Simulation summary

The reaction Al(C2H5)2* + F* → Al vacancy + AlF(C2H5)2(g) at a top Al atom (originally bonded to 3 F and 3 O) on fluorinated α-Al2O3(0001), with 10.2 F per nm² (in a rebuilt form of the surface, 1.37 nm² cell) was studied in ωB97M-V//r²SCAN+rVV10 (remark: not checked against measurements; a state may be metastable; the starting site has a lower form; the surface has many rebuilt forms, and lower ones may exist), where its desorption energy (E_des) of the etch product equals 3.67 eV.